Calculated properties

compound, space group, system, theory, result
ordered Sn0.5Si0.5O2, Cmmm, -, r²SCAN, longest O–neighbour distance in the first coordination sphere 2.281 Å
WAlO4, Cmmm, -3% uniaxial strain along [001], r²SCAN, longest O–neighbour distance in the first coordination sphere 1.994 Å; mean strain normal to the load axis 0.794 %
Cs3TaO2S2, Imm2, at 1 GPa, r²SCAN, longest O–neighbour distance in the first coordination sphere 1.804 Å; relative volume change -9.455 %
Ba2CuO3, Immm, +0.75% biaxial strain in the (001) plane, r²SCAN, longest O–neighbour distance in the first coordination sphere 2.074 Å; lattice strain Δd/d_0 of the (001) planes -0.551 %